First-principles data

AuCu5Sn4 in P1, neutral Cu vacancy (next to 2 Au, 3 Cu and 5 Sn), 30-atom cell by r²SCAN → density of states within about 0.4 eV of the Fermi level 0.323 states/eV per atom
Na6CdGe2 in C2/m by PET-OMat-S (machine-learned potential) → lowest optical phonon at the zone centre (negative if imaginary) 53.93 cm⁻¹
Y2Rh3PdIn2 in P3m1, neutral Y-on-In antisite (next to 6 Rh), 32-atom cell by HSE06 → density of states within about 0.4 eV of the Fermi level 0.443 states/eV per atom
wurtzite GaAs in P63mc, Ta substituting for Ga, 1 in 24 by HSE06 → substitution energy 2.36 eV
V-Cr compound V₃Cr in P4/mmm by PBEsol → bulk modulus 216 GPa
Bi2Sb4STe8 in Cm, sheet, 1 layer by HSE06+D3 → computed band gap 1.05 eV
Y-Rh-Pd-Zn compound YRhPdZn in F4̄3m, (110) surface plane, slab thickness = 6.8 Å by r²SCAN → work function 3.59 eV
yttrium nickelate in R3̄c, neutral nickel on the yttrium site, 40-atom supercell by PBEsol → density of states within about 0.4 eV of the Fermi level 0.424 states/eV per atom, largest spin moment on one atom 1.395 μB